crystal  symmetry  system  method  remark  result  expt.
cubic ordered BaZr0.5Ti0.5O3  Fm-3m  Ti_i^0, 40-atom supercell, referenced to the pure elements  SCAN+rVV10  doubtful: it includes the strain energy of another functional's geometry  formation energy 4.92 eV  -
orthorhombic Cu2CaO3  Pmmn  Mg_Cu, 1 out of 16  r2SCAN meta-GGA  -  mean distance from the doped site to its 4 nearest neighbours 2.062 Å; change in volume per atom -1.273 %  -
rhombohedral ordered Mg0.25Cd0.75S0.5Se0.5  R3m  (11-20)-oriented surface, 10.5-Å-thick slab  r²SCAN+D3(BJ)-ATM  -  ionization energy 6.05 eV  -
MgZr3  Pmmn  (100) surface, 10.3 Å film  MS-B86bl  -  density of states within about 0.2 eV of the Fermi level 1.112 states/eV per atom  -
trigonal AlWNbC  P-3m1  Al_Nb^0, 32 atoms/cell  DFT (PBEsol)  -  density of states within about 0.4 eV of the Fermi level 0.408 states/eV per atom  -
rhombohedral NbTi3C2N2  R3m  P_C (next to 6 Ti), 1 out of 8  BEEF-vdW  doubtful: it includes the strain energy of another functional's geometry  substitution energy 1.31 eV  -
trigonal AlCuLu  P31m  Al_Lu^0, 27-atom supercell, referenced to the pure elements  HSE06 hybrid DFT  doubtful: it includes the strain energy of another functional's geometry  formation energy 1.13 eV  -
trigonal LiGeBiTe3  P3m1  -  PET-OMat-S (machine-learned potential)  -  lowest optical phonon at the zone centre (negative if imaginary) 48.27 cm⁻¹  -
MgMoF5  C2/c  neutral Mg vacancy, 28-atom cell, from the pure elements  r2SCAN meta-GGA  not the ground state; doubtful  formation energy 5.63 eV  -
rock-salt indium(III) arsenide  -  Ta_In, 1 out of 16  HSE06 hybrid DFT  doubtful  substitution energy -0.46 eV  -
tetragonal Al7AgCa2  P-4m2  Cu_Ag, 1 out of 4  MACE-MPA-0 (machine-learned potential)  -  substitution energy 0.03 eV  -
trigonal ordered Ga0.625Al0.375Te0.375Se0.625  P3m1  Fe_Ga (site 4 of 5), 1 out of 15  DFT-LDA  doubtful: the moment doesn't fit the electron count, so bands are partly filled on this k-mesh  net spin moment of the cell 3.692 μB; largest spin moment on one atom 3.001 μB  -
tetragonal AgZrMg  P4/nmm  (110)-oriented surface, 11.6-Å-thick slab  MACE-MPA-0 (machine-learned potential)  -  surface energy 1.11 J/m2  -
trigonal Cd3STe2  P3m1  Ag_Cd (next to 1 S and 3 Te), Ag doping level: 3.7%  r2SCAN meta-GGA  -  lattice constant a 4.455 Å; lattice constant c 11.03 Å; mean distance from the doped site to its 4 nearest neighbours 2.697 Å; change in volume per atom -0.571 %  -
tetragonal ordered Sc0.625Al0.375N  P4mm  O_i^0, 32-atom supercell, referenced to the pure elements  MS-B86bl  doubtful: it includes the strain energy of another functional's geometry  formation energy 0.25 eV  -
monoclinic NbRhO4  P2/c  (001)-oriented surface, 5.1-Å-thick slab  HISS  doubtful: it includes the strain energy of another functional's geometry  surface energy 1.50 J/m2  -
hexagonal TiNi6SiGe3  P-6m2  -  HSEsol  -  density of states within about 0.4 eV of the Fermi level 0.374 states/eV per atom; energy of mixing from Ni6TiGe4 and Ni6TiSi4 in the P-6m2 structure -14.34 meV/atom  -
tetragonal Ga3B4P7  I-4m2  -  HSE06 hybrid DFT  -  theoretical widest gap near the Fermi level 1.134 eV; theoretical gap between filled and empty levels 1.134 eV  -
tetragonal NiThSi  I41md  (110)-oriented surface, 5.7-Å-thick slab  DFT-LDA  doubtful: it includes the strain energy of another functional's geometry  surface energy 1.74 J/m2  -
D022 vanadium trialuminide  -  Hg_Al (site 2 of 2), 1 out of 27  PET-MAD-S 1.6 (machine-learned potential)  -  substitution energy 1.48 eV  -
monoclinic AlWNb4  C2/m  -  revTPSS  -  density of states within about 0.4 eV of the Fermi level 0.957 states/eV per atom  -
Mg2CdHgZn4Te8  Amm2  -  MACE-MPA-0 (machine-learned potential)  -  volume 32.7 Å³/atom  -
TaNbWMo3  P21/m  -  r2SCAN meta-GGA  -  formation energy -0.10 eV/atom  -
monoclinic Ag5Na7Sb4O16  P2  -  SevenNet-0 (machine-learned potential)  -  elastic Debye temperature 298.0 K  -
monoclinic HfS3 (hafnium trisulfide)  P21/m  Ru_S (site 2 of 3), Ru doping level: 4.17%  vdW-DF2  -  net spin moment of the cell 2 μB; largest spin moment on one atom 1.289 μB  -
orthorhombic Pd3PtCa2Si4  C222  Ge_Si (site 3 of 3), 1 out of 12  PET-OMAD-S (machine-learned potential)  -  substitution energy 0.32 eV  -
ordered MoSSe0.5Te0.5  -  As_S (site 2 of 2) in a sheet, As doping level: 25%  r²SCAN+rVV10  doubtful  work function 5.26 eV  -
perovskite zinc metagermanate  Pnma  (001)-oriented surface, 10.0-Å-thick slab  HSEsol  -  theoretical smallest direct gap 3.246 eV  -
Ru5Co2  R-3m  -  DFT (PBEsol)  -  bulk modulus 299 GPa  -
Sr2Ag3GaAl4  P-4m2  neutral Ar interstitial, 30-atom cell  HSE06 hybrid DFT  -  density of states within about 0.4 eV of the Fermi level 0.342 states/eV per atom  -
stannite Cu2CdSnSe4  I-42m  As substituting for Cu, 25% As  HSE12s  -  theoretical widest gap near the Fermi level 0.634 eV; theoretical gap between filled and empty levels 0.634 eV  undoped Cu2CdSnSe4 (stannite, I-42m): band gap 0.9 eV (298 K)
monoclinic V5S8 (pentavanadium octasulfide)  C2/m  Co_V (site 1 of 3), 1 out of 10  r2SCAN meta-GGA  -  substitution energy 1.81 eV  -